Computed values

* RbKCdO2 (space group #107): r2SCAN shifted to the HSE06 gap refractive index perpendicular to the c axis at 589 nm 1.74, refractive index at 589 nm for light polarized along c 2.06